First-principles data

| Crystal | Space group | Method | Remark | net magnetic moment μ [μ_B/atom] |
|---|---|---|---|---|
| Cd₂O(CO₃) | Pnma | DFT (r2SCAN) | - | 0.00 |
| ordered Ba₀.₂Ca₀.₈O | I4/m | DFT (r2SCAN) | - | 0.00 |
| KTaTeO₆ | P4₁ | hybrid DFT (HSE06) | - | 0.00 |
| PrAgSe₂ | P2₁/c | DFT (r2SCAN) | 4f moments left out | 0.00 |
| AsTe₂ | P3̄m1 | optB86b-vdW | - | 0.00 |
| Cu₄TiTe₄ | I4̄2m | r2SCANh | - | 0.00 |
| Cu₁₆ZnGa₆SnB₈S₃₂ | P4̄ | r2SCANh | - | 0.00 |
| Dy₂Se₂S | Immm | r2SCAN+rVV10 | 4f moments left out | 0.00 |
| LaPrNi8Ru2 | C222 | DFT (r2SCAN) | 4f moments left out | 0.51 |
| Li₂BeSiSe₄ | Pc | DFT (r2SCAN) | - | 0.00 |
| TiS₂ (titanium disulfide) | Pnma | r2SCAN+rVV10 | - | 0.00 |
| Ba₃SbBO₃ | P6₃/mmc | hybrid DFT (HSE06) | - | 0.00 |